Computed values

* SnSSe (space group P21/m), sheet, 3 layers: PBE+D3(BJ) energy of cleavage 0.35 J/m²
* 3R-MoTe2 (space group R3m), sheet, 3 layers: rev-vdW-DF2 energy of cleavage 0.38 J/m²
* 2H-SSeW, two-dimensional crystal, 3 layers: r²SCAN+D3(BJ) energy of cleavage 0.54 J/m²
* CuI₂O₂Sr₂ (space group I4/mmm, no. 139), two-dimensional crystal, 2 layers: PBE+D3(BJ) energy of cleavage 0.33 J/m²
* β-Cl₂Mg, two-dimensional crystal, 2 layers: DFT (LDA) energy of cleavage 0.17 J/m²
* Sb4Se3Te3 (space group Pm), sheet, 1 layer: SevenNet-0+D3(BJ) (machine-learned potential) energy of cleavage 0.49 J/m²
* alpha-O₂Pt (space group P3̄m1, no. 164), two-dimensional crystal, 2 layers: PBE+D3(BJ) energy of cleavage 0.51 J/m²
* Bi₄S₃Te₃ (space group C2/m, no. 12), two-dimensional crystal, 2 layers: PET-OMAD-S+D3(BJ) (machine-learned potential) energy of cleavage 0.59 J/m²
* ILaO (space group P4/nmm, no. 129), two-dimensional crystal, 2 layers: SevenNet-l3i5+D3(BJ) (machine-learned potential) energy of cleavage 0.30 J/m²
* SnPt2S2Se4 (space group C2), sheet, 1 layer: r²SCAN+D3(BJ) energy of cleavage 0.31 J/m²
* MoSeTe (space group P63mc), sheet, 3 layers: DFT (LDA) energy of cleavage 0.30 J/m²
* rhombohedral S₂W, two-dimensional crystal, 1 layer: PBE+D3(BJ) energy of cleavage 0.55 J/m²
* InS (space group P6₃/mmc, no. 194), two-dimensional crystal, 1 layer: PET-MAD-S 1.6+D3(BJ) (machine-learned potential) energy of cleavage 0.31 J/m²
* rhombohedral GeSe (space group R3m, no. 160), two-dimensional crystal, 5 layers: rev-vdW-DF2 energy of cleavage 1.01 J/m²
* Cl₂HfN₂Ti (space group Pmm2, no. 25), two-dimensional crystal, 1 layer: PBE+D3(BJ) energy of cleavage 0.27 J/m²
* OPb (space group P4/nmm, no. 129), two-dimensional crystal, 4 layers: rVV10 energy of cleavage 0.46 J/m²
* S₃Sb₂ (space group R3̄m, no. 166), two-dimensional crystal, 3 layers: r²SCAN+D3(BJ) energy of cleavage 0.31 J/m²
* CrGeTe₃ (space group R3̄, no. 148), two-dimensional crystal, 1 layer: PBE+D3(BJ) energy of cleavage 0.44 J/m²
* BiGeSbTe₄ (space group Pm, no. 6), two-dimensional crystal, 1 layer: rev-vdW-DF2 (remark: doubtful) energy of cleavage 0.38 J/m²
* SbScSe₂Te (space group R3m, no. 160), two-dimensional crystal, 3 layers: PBE+D3(BJ) energy of cleavage 0.52 J/m²
* GeIn₂Te₄ (space group R3̄m, no. 166), two-dimensional crystal, 2 layers: rev-vdW-DF2 (remark: doubtful) energy of cleavage 0.34 J/m²
* CrIP (space group R3m, no. 160), two-dimensional crystal, 3 layers: rev-vdW-DF2 energy of cleavage 0.44 J/m²
* PtSeTe (space group P3m1, no. 156), two-dimensional crystal, 1 layer: PBE+D3(BJ) energy of cleavage 0.81 J/m²
* Bi₂STe₂ (space group R3̄m, no. 166), two-dimensional crystal, 2 layers: PBE+D3(BJ) energy of cleavage 0.43 J/m²
* tetradymite-type Sb2SeTe2 (space group R-3m), sheet, 2 layers: PET-OMat-S+D3(BJ) (machine-learned potential) energy of cleavage 0.40 J/m²
* Ge₂S₅SbSc (space group P3m1, no. 156), two-dimensional crystal, 1 layer: rVV10 energy of cleavage 0.43 J/m²
* rhombohedral Sb2Se3 (space group R-3m), sheet, 1 layer: PBE+D3(BJ) energy of cleavage 0.42 J/m²
* delta-GaSe (space group P63mc), sheet, 3 layers: PBE+D3(BJ) energy of cleavage 0.30 J/m²
* TaSeS (space group R3m), sheet, 1 layer: PBE+D3(BJ) energy of cleavage 0.54 J/m²
* AgSiF6 (space group P-1), sheet, 1 layer: PBE+D3(BJ) energy of cleavage 0.34 J/m²
* GeSe2 (space group P-3m1), sheet, 2 layers: optB86b-vdW energy of cleavage 0.37 J/m²
* 4H-S₂Sn, two-dimensional crystal, 2 layers: PBE+D3(BJ) energy of cleavage 0.33 J/m²